When Heusler MnRh2Sn (Fm-3m) is calculated with DFT (PBEsol), the density of states within about 0.2 eV of the Fermi energy is 0.500 states/eV per atom, the Fermi velocity averaged over the Fermi surface is 4.117 10⁵ m/s, the degree of spin polarisation around EF is 6.60 % and the largest local spin magnetic moment μ_spin is 3.724 μB.